HSE06 predicts that Cu3InGa2Te6 (space group Cm) has a calculated bandgap of 0.00 eV.
HSE06 predicts that HgInSbS (space group Cm) (remark: doubtful: the k-mesh, or the interpolation on it, may be too coarse) has a calculated bandgap of 0.16 eV.
r2SCAN predicts that Ti10CdIn (space group C2/m) (uniaxial ε_[100] = -3%, ε⊥ = 0) has a calculated bandgap of 0.00 eV.
B1WC predicts that MgZn2WP4 (space group I-42m) (remark: doubtful) has a calculated bandgap of 0.16 eV.